Simulation summary

gaseous pentamethylcyclopentadiene (C5Me5H), C atom (bonded to H and 3 C), molecule in vacuo / PBEsol ΔSCF on r2SCAN+rVV10 geometries / C 1s core ionization energy (vacuum-level reference, calibrated using one measured peak) 290.31 eV / C 1s chemical shift referenced to the carbon atom bonded to 4 H in the free CH4 molecule -0.53 eV
Nb3B4 (Immm), r2SCAN-relaxed structure, a < b < c / r2SCAN + Boltzmann transport with a constant mean free path (remark: this method missed its lab check) / ordinary low-field Hall coefficient R_H for B ∥ a at 295 K (negative for electrons) -2.55 ×10⁻¹⁰ m³/C / ordinary R_H at 295 K (H ∥ b, low-field limit, negative if electron-like) -0.076 ×10⁻¹⁰ m³/C / 295 K low-field ordinary Hall coefficient (B along c, electrons negative, holes positive) -1.30 ×10⁻¹⁰ m³/C / ordinary R_H at 295 K (low-field limit, directional average, negative if electron-like) -1.31 ×10⁻¹⁰ m³/C
B2H6 adsorbed on Mo(110)-(2×1)-O with 0.5 ML O in threefold hollows, non-dissociative adsorption, θ = 0.89 nm⁻² / r2SCAN+rVV10 (remark: at best metastable, as a reacted form is lower in r2SCAN+rVV10) / Bader charge on the adsorbate (net, positive for electron loss) 0.03 e / work function shift upon adsorption -0.44 eV
a-InGaZnO4 (cooling rate 3 K/ps), Zn atom (bonded to 5 O; 3.11 Å from the defect) at interstitial H (charge -1; as H on metal; nearest metals In at 1.9 Å, In at 2.0 Å, Ga at 2.7 Å, Ga at 2.8 Å and Zn at 3.0 Å) / LAK on r2SCAN geometries (remark: such values missed their lab check; a learned potential made the glass; usually not the lowest form at this charge; the sign means little, as η is near 1) / ⁶⁷Zn quadrupolar coupling constant C_Q 19.5 MHz